First-principles data

VFe₇B₄ [Cmm2] | revPBE | net magnetization: 0.82 μ_B/atom
perovskite lutetium chromite, ε_biax = +3% in the (001) plane | DFT (PBEsol) (remark: not the ground state) | net magnetization: 0.60 μ_B/atom
CuZnO₂ [P-6m2] | HSE06 hybrid DFT (remark: doubtful) | net magnetization: 0.07 μ_B/atom
TiAl₃O₆ [R3] | DFT (PBE) | net magnetization: 0.10 μ_B/atom
zinc chromite (ZnCr₂O₄) [I4₁/amd], ε_biax = +2.25% in the (001) plane | LDA+U | net magnetization: 0.00 μ_B/atom
Ba₆Cr₅O₁₅ [R32] | r2SCAN meta-GGA | net magnetization: 0.46 μ_B/atom
NiAs-type chromium monotelluride, spin-polarized, FM | DFT (PBE) | net magnetization: 1.94 μ_B/atom; vs expt.: CrTe (NiAs type, P63/mmc): saturation moment per atom = 1.23 μB
VMoBr₆ [P-31m] | rVV10 | net magnetization: 0.51 μ_B/atom